{"formula": "diamond cubic Si", "case": "substitutional carbon dopant complexed with a fluorine interstitial, charge 0, spin 1/2, about Cs symmetry, nucleus: Si with 4 Si at 2.35 to 2.39 Å, 5.14 Å from the atom with the most spin", "xc": "HSE06", "remark": "this charge is never the stable one; probably depends on the cell's size; the isotropic part lacks core polarization", "isotropic HFCC of ²⁹Si [MHz]": -50.1, "b(²⁹Si) (A∥ = a + 2b) [MHz]": -1.80}